DFT results

With r2SCAN+rVV10, we obtain for CsKAu2Te2 in No. 164 a formation energy per atom of -0.75 eV atom⁻¹.

Calculations on Ag8In2Ga in No. 12 with r2SCAN meta-GGA yield a formation energy per atom of -0.01 eV atom⁻¹.